DFT results

formula	symmetry	case	theory	remark	result
MoP	#187	silver incorporated on the molybdenum sublattice, rich limits from the elemental reference phases or the onset of spontaneous vacancy formation, neglecting secondary compound phases	DFT-r2SCAN	not checked against measurements	solution energy (Mo-rich, Ag from bulk Ag) 3.33 eV; solution energy (P-rich, Ag from bulk Ag) 1.92 eV
WC	#187	germanium in an interstitial position	optB86b-vdW on r²SCAN geometries	not checked against measurements; it pushes an atom of C off its site	solution energy (against bulk Ge) 8.80 eV
added Ga atom in a-Al3O3N	-	net charge +1, Fermi energy at midgap, cell average over ground-state sites	r²SCAN+rVV10 on r²SCAN geometries	not checked against measurements; a learned potential made the glass	solution energy (against bulk Ga) 1.18 eV; solution energy (against a free Ga atom) -1.85 eV
HfC	Fm-3m	interstitial Os	optB86b-vdW on r²SCAN geometries	not checked against measurements	solution energy (against bulk Os) 9.51 eV
Nb2N	#162	gallium incorporated on the niobium sublattice, rich limits from the elemental reference phases or the onset of spontaneous vacancy formation, neglecting secondary compound phases	DFT-r2SCAN	not checked against measurements	solution energy (Nb-rich, Ga from bulk Ga) 2.30 eV; solution energy (N-rich, Ga from bulk Ga) 0.72 eV
NiSi2	#225	osmium incorporated on the silicon sublattice	optB86b-vdW on r²SCAN geometries	not checked against measurements	solution energy (against bulk Os and bulk Si) 0.71 eV
RuSi	#221	scandium incorporated on the ruthenium sublattice, rich limits from the elemental reference phases or the onset of spontaneous vacancy formation, neglecting secondary compound phases	optB86b-vdW on r²SCAN geometries	not checked against measurements; may not be converged with the cell's size	solution energy (Ru-rich, Sc from bulk Sc) 1.06 eV; solution energy (Si-rich, Sc from bulk Sc) 0.46 eV
W2C	#162	palladium incorporated on the tungsten sublattice, rich limits from the elemental reference phases or the onset of spontaneous vacancy formation, neglecting secondary compound phases	DFT-r2SCAN	not checked against measurements	solution energy (W-rich, Pd from bulk Pd) 1.08 eV; solution energy (C-rich, Pd from bulk Pd) 1.04 eV
TaN	P-62m	interstitial Ti	RPBE on r²SCAN geometries	not checked against measurements; may not be converged with the cell's size	solution energy (against bulk Ti) 8.08 eV
Ti2AlN	#194	one F atom captured by the Ti monovacancy, F adjacent to 1 Al and 2 Ti, including the cost of creating the Ti vacancy, relative to gas-phase F2 and pure titanium	RPBE on rescaled r²SCAN geometries	not checked against measurements	solution energy (without zero-point energy) 0.28 eV; solution energy (with zero-point energy from r2SCAN) 0.32 eV
IrAl	Pm-3m	Nb on Al's site	RPBE on r²SCAN geometries	not checked against measurements; may not be converged with the cell's size	solution energy (against bulk Nb and bulk Al) 2.00 eV
Pd2Si	#189	copper incorporated on the palladium sublattice, most stable of the symmetry-inequivalent sites	PBEsol on r²SCAN geometries	not checked against measurements	solution energy (against bulk Cu and bulk Pd) 0.89 eV
ScAl	#221	nickel incorporated on the scandium sublattice, rich limits from the elemental reference phases or the onset of spontaneous vacancy formation, neglecting secondary compound phases	RPBE on r²SCAN geometries	not checked against measurements; may not be converged with the cell's size	solution energy (Sc-rich, Ni from bulk Ni) 0.19 eV; solution energy (Al-rich, Ni from bulk Ni) -0.68 eV
an extra Co atom in amorphous Nb2O5	-	charge +1, Fermi level at mid-gap, mean over cells' lowest sites	DD-PBE0 on r²SCAN geometries	not checked against measurements; a learned potential made the glass; an electronic state is unsure	solution energy (against a free Co atom) -4.44 eV
WSi2	#139	scandium incorporated on the silicon sublattice	PBEsol on r²SCAN geometries	not checked against measurements; may not be converged with the cell's size	solution energy (against bulk Sc and bulk Si) 1.41 eV
PtAl2	#225	nitrogen in an interstitial position, N at its most stable position, relative to N2 gas	r²SCAN+rVV10 on rescaled r²SCAN geometries	not checked against measurements; the lowest interstitial has a host atom off its site, which may take a high barrier to reach; in the undisturbed crystal it would dissolve less, bind to vacancies much more strongly and perhaps move faster	solution energy (without zero-point energy) 0.16 eV; solution energy (with zero-point energy from r2SCAN) 0.16 eV
As2Se3 in the amorphous state	-	one HF molecule, site of lowest insertion energy in one supercell, nearest atom of the unperturbed glass 2.83 Å from its center, tightest contact H–Se 2.12 Å	PBE0-D3(BJ) on r²SCAN+rVV10 geometries	not checked against measurements; a learned potential made the glass	solution energy (from the free gas, negative if bound) -0.45 eV
Ta5N6	#193	germanium incorporated on the nitrogen sublattice	optB86b-vdW on r²SCAN geometries	not checked against measurements	solution energy (against bulk Ge and N2) 5.11 eV
added Sb atom in a-SiBCN (8% H)	-	net charge +3, Fermi energy at midgap, cell average over ground-state sites	HSE06 on r²SCAN geometries	not checked against measurements; the glass is a bond-switching model; the guest binds to a flaw of the glass in some cells; the glass settled further in some cells	solution energy (against a free Sb atom) 0.46 eV
NbB2	#191	germanium in an interstitial position	optB86b-vdW on r²SCAN geometries	not checked against measurements; it pushes an atom of B off its site	solution energy (against bulk Ge) 9.19 eV
Pd	#225	phosphorus in an interstitial position, minimum-energy position, CN = 6 (P–Pd), via dissociation of PH3 into dissolved P and free H2	r²SCAN+rVV10 on rescaled r²SCAN geometries	not checked against measurements; run without spin, though r2SCAN would give the crystal moments	solution energy (without zero-point energy) -1.35 eV; solution energy (with zero-point energy from r2SCAN) -1.51 eV
W	#223	bromine in an interstitial position, most stable position, Br coordination: 5 W, Br source: Br2(g)	PBEsol on rescaled r²SCAN geometries	not checked against measurements	solution energy (without zero-point energy) 8.42 eV; solution energy (with zero-point energy from r2SCAN) 8.47 eV
an extra K atom in amorphous ZnSnO3	-	charge +1, Fermi level at mid-gap, mean over cells' lowest sites	r²SCAN+rVV10 on r²SCAN geometries	not checked against measurements; a learned potential made the glass	solution energy (against bulk K) -2.38 eV; solution energy (against a free K atom) -3.30 eV
OsAl	#221	copper incorporated on the aluminum sublattice, rich limits from the elemental reference phases or the onset of spontaneous vacancy formation, neglecting secondary compound phases	optB86b-vdW on r²SCAN geometries	not checked against measurements	solution energy (Os-rich, Cu from bulk Cu) 1.28 eV; solution energy (Al-rich, Cu from bulk Cu) 2.02 eV